1. (010)-oriented SrV2O6 surface (C2/m), t_film = 7.3 Å: DFT-PBEsol electron affinity 3.77 eV
2. ScCuIn (P-62m): DFT-PBEsol electronic density of states near the Fermi level (within about 0.2 eV) 0.408 states/eV per atom